Computed values

1. gaseous SnCl2(CO)⁺, doublet, cation of: carbonyldichlorotin: ωB97X-D3(BJ) distance from central Sn to ligand Cl 2.266 Å, distance between Sn and C 2.546 Å, C–Sn–Cl angle 94 °, Cl–Sn–Cl angle 117 °
2. SnCl₄ + SiH₃N(CH₃)₂ → Sn(N(CH₃)₂)Cl₃ + SiH₃Cl (ligand exchange, gas phase): ωB97X-D3(BJ) Sn–Cl bond distance (reacting bond, first reactant) 2.28 Å, Mayer bond order in reactant 1 of the Sn–Cl bond involved in the reaction 1.04, q_Hirshfeld(Sn) in the first reactant 0.56 e, second reactant's reacting Si–N bond length 1.72 Å, Mayer bond order of the reacting Si-N bond in the second reactant 1.11, Hirshfeld charge on Si in the second reactant 0.34 e
3. formation of Sn(SiCl₃)Cl₃ from SnCl₄ and SiCl₂ via gas-phase insertion: ωB97X-D3(BJ) interatomic distance of the former Sn–Cl bond in the product 3.70 Å, Mayer bond order (MBO) of the cleaved Sn–Cl bond in the product 0.03, length of the new tin–silicon bond in the reaction product 2.52 Å, Mayer's bond order for the new tin-silicon bond in the reaction product 0.84, length of the new silicon–chlorine bond in the reaction product 2.02 Å, Mayer's bond order for the new silicon-chlorine bond in the reaction product 1.26
4. gaseous SnCl2(NCMe)⁺, doublet, cation of: (acetonitrile)dichlorotin: ωB97X-D3(BJ) distance from central Sn to ligand Cl 2.277 Å, distance between Sn and N 2.198 Å, Cl–Sn–Cl angle 115 °, Cl–Sn–N angle 98 °
5. gaseous SnCl2(NH3), name: amminedichlorotin: ωB97X-D3(BJ) distance from central Sn to ligand Cl 2.403 Å, distance between Sn and N 2.374 Å, Cl–Sn–Cl angle 98 °, Cl–Sn–N angle 83 °
6. gaseous SnCl(NH2)2⁻, singlet, anion of: diamidochlorotin: ωB97X-D3(BJ) distance between Sn and Cl 2.574 Å, distance from central Sn to ligand N 2.097 Å, Cl–Sn–N angle 95 °, N–Sn–N angle 92 °
7. gaseous SnCl(NMe2), name: chloro(dimethylamido)tin: ωB97X-D3(BJ) distance between Sn and Cl 2.377 Å, distance between Sn and N 2.006 Å, Cl–Sn–N angle 97 °
8. gaseous SnCl3(OPh), name: trichloro(phenoxo)tin: ωB97X-D3(BJ) distance from central Sn to ligand Cl 2.279 Å, distance between Sn and O 1.936 Å, narrowest Cl–Sn–Cl angle 109 °, largest chlorine–tin–chlorine bond angle 111 °, min ∠Cl-Sn-O 106 °, θ_max(Cl–Sn–O) 110 °
9. gaseous SnCl2(OH)2⁺, doublet, cation of: dichlorodihydroxotin: ωB97X-D3(BJ) distance from central Sn to ligand Cl 2.222 Å, distance from central Sn to ligand O 2.010 Å, Cl–Sn–Cl angle 124 °, min ∠Cl-Sn-O 110 °, θ_max(Cl–Sn–O) 116 °, O–Sn–O angle 68 °
10. gaseous SnCl3(OiPr): PBE0-D3(BJ) interatomic distance between the central tin atom and the chlorine atom of the ligand 2.299 Å, interatomic distance between the central tin atom and the oxygen atom of the ligand 1.930 Å, IAO atomic charge at the Sn center 1.44 e, net Bader charge on the Sn center 2.17 e
11. gaseous SnCl4(NH3), name: amminetetrachlorotin: ωB97X-D3(BJ) distance from central Sn to ligand Cl 2.317 Å, distance between Sn and N 2.337 Å, narrowest Cl–Sn–Cl angle 98 °, largest chlorine–tin–chlorine bond angle 118 °, min ∠Cl-Sn-N 82 °, θ_max(Cl–Sn–N) 180 °
12. gaseous SnClI, name: chloroiodotin: ωB97X-D3(BJ) distance between Sn and Cl 2.352 Å, distance between Sn and I 2.667 Å, Cl–Sn–I angle 98 °
13. gaseous SnClI3⁻, doublet, anion of: chlorotriiodotin: ωB97X-D3(BJ) distance between Sn and Cl 2.389 Å, distance from central Sn to ligand I 2.808 Å, Cl–Sn–I angle 100 °, narrowest I–Sn–I angle 116 °, largest iodine–tin–iodine bond angle 119 °
14. gaseous SnCl3I: PBE0-D3(BJ) interatomic distance between the central tin atom and the chlorine atom of the ligand 2.299 Å, interatomic distance between the central tin atom and the iodine atom of the ligand 2.638 Å, IAO atomic charge at the Sn center 1.13 e, net Bader charge on the Sn center 1.88 e
15. the gas-phase insertion SnCl4 + SiF2 → Sn(SiClF2)Cl3: ωB97X-D3(BJ) interatomic distance of the former Sn–Cl bond in the product 3.72 Å, Mayer bond order (MBO) of the cleaved Sn–Cl bond in the product 0.04, length of the new tin–silicon bond in the reaction product 2.53 Å, Mayer's bond order for the new tin-silicon bond in the reaction product 0.85, length of the new silicon–chlorine bond in the reaction product 2.01 Å, Mayer's bond order for the new silicon-chlorine bond in the reaction product 1.27
16. gaseous SnCl3(NCO): PBE0-D3(BJ) interatomic distance between the central tin atom and the chlorine atom of the ligand 2.293 Å, interatomic distance between the central tin atom and the nitrogen atom of the ligand 1.987 Å, IAO atomic charge at the Sn center 1.42 e, net Bader charge on the Sn center 2.16 e
17. gaseous SnCl3(NSi2H6)⁺, doublet, cation of: trichloro(disilylamido)tin: ωB97X-D3(BJ) (remark: the ion is at best metastable) distance from central Sn to ligand Cl 2.252 Å, distance between Sn and N 2.114 Å, Cl–Sn–Cl angle 115 °, min ∠Cl-Sn-N 101 °, θ_max(Cl–Sn–N) 104 °
18. gaseous SnCl(OiPr)3: PBE0-D3(BJ) interatomic distance between the central tin atom and the chlorine atom of the ligand 2.326 Å, interatomic distance between the central tin atom and the oxygen atom of the ligand 1.940 Å, IAO atomic charge at the Sn center 1.66 e, net Bader charge on the Sn center 2.36 e
19. gaseous SnCl2(NMe3)⁺, doublet, cation of: dichloro(trimethylamine)tin: ωB97X-D3(BJ) distance from central Sn to ligand Cl 2.287 Å, distance between Sn and N 2.227 Å, Cl–Sn–Cl angle 112 °, Cl–Sn–N angle 100 °
20. the transition state of the gas-phase protolysis SnCl2 + HCOOH → Sn(HCOO)Cl + HCl, singlet path: ωB97X-D3(BJ) distance between the Sn and Cl atoms of the bond being broken 2.98 Å, Sn–Cl Mayer BO (bond being broken) 0.27, distance between the H and O atoms of the bond being broken 1.69 Å, H–O Mayer BO (bond being broken) 0.06, forming Sn–O bond length 2.14 Å, BO_Mayer(Sn–O) of the forming bond 0.70
21. gaseous SnCl(OMe)⁻, doublet, anion of: chloro(methoxo)tin: ωB97X-D3(BJ) distance between Sn and Cl 2.515 Å, distance between Sn and O 2.048 Å, Cl–Sn–O angle 95 °
22. gaseous SnCl2(OH)2⁻, doublet, anion of: dichlorodihydroxotin: ωB97X-D3(BJ) distance from central Sn to ligand Cl 2.514 Å, distance from central Sn to ligand O 1.994 Å, Cl–Sn–Cl angle 166 °, min ∠Cl-Sn-O 93 °, θ_max(Cl–Sn–O) 96 °, O–Sn–O angle 106 °
23. gas-phase ligand-exchange reaction SnCl₂ + Si₂H₆ → SnHCl + SiH₃SiH₂Cl: ωB97X-D3(BJ) Sn–Cl bond distance (reacting bond, first reactant) 2.35 Å, Mayer bond order in reactant 1 of the Sn–Cl bond involved in the reaction 1.01, q_Hirshfeld(Sn) in the first reactant 0.49 e, second reactant's reacting Si–H bond length 1.49 Å, Mayer bond order of the reacting Si-H bond in the second reactant 0.95, Hirshfeld charge of the reacting Si atom in the second reactant 0.2 e
24. gaseous SnCl(NH2)3⁺, doublet, cation of: triamidochlorotin: ωB97X-D3(BJ) distance between Sn and Cl 2.264 Å, min. Sn-N distance (centre to ligand) 1.961 Å, center-to-ligand d_max(Sn–N) 2.222 Å, min ∠Cl-Sn-N 94 °, θ_max(Cl–Sn–N) 117 °, narrowest N–Sn–N angle 97 °